{"formula": "YCp3 adsorbed on bare Cu(111)", "case": "coverage 1.14 per nm², intact", "xc": "r2SCAN+rVV10", "length of the shortest adsorbate-to-surface C-Cu bond [angstrom]": 2.58, "largest adsorption-induced change in Y-C bond length [angstrom]": -0.039}